When a metal with a share of the trapped electrons at interstitial H (charge -1; with two electrons trapped on metals) in amorphous InGaZnO4 cooled from the melt at 3 K/ps is calculated with LAK on r2SCAN geometries (remark: such values missed their lab check; a learned potential made the glass; some sites may ionize in a larger cell; most sites include a lasting rearrangement of the glass; most sites are probably less stable than at charge +1), the maximum absolute ⁷¹Ga quadrupolar coupling constant C_Q among 10 sites where that atom is Ga is 29.9 MHz and the 1σ spread in the absolute ⁷¹Ga quadrupole coupling constant C_Q across 10 sites where the atom is Ga is 6.7 MHz.
When the metal atom (of those within 4 Å) whose 1s level changes most at interstitial H (charge +1) in amorphous Ga2O3 (a-Ga2O3) is calculated with LAK on r2SCAN geometries (remark: such values missed their lab check; a learned potential made the glass; some sites include a lasting rearrangement of the glass), the ⁷¹Ga nuclear quadrupole coupling constant C_Q (mean absolute value, 16 sites with Ga in that position) is 16.8 MHz, the magnitude of the weakest ⁷¹Ga NMR quadrupolar coupling C_Q among 16 such Ga sites is 7.9 MHz, the maximum absolute ⁷¹Ga quadrupolar coupling constant C_Q among 16 sites where that atom is Ga is 24.3 MHz, the 1σ spread in the absolute ⁷¹Ga quadrupole coupling constant C_Q across 16 sites where the atom is Ga is 5.7 MHz, the size of the quadrupole coupling C_Q of ⁷¹Ga (mean over the 5 sites where it's bonded to 4 O) is 20.0 MHz and the size of the quadrupole coupling C_Q of ⁷¹Ga (mean over the 10 sites where it's bonded to 5 O) is 15.8 MHz.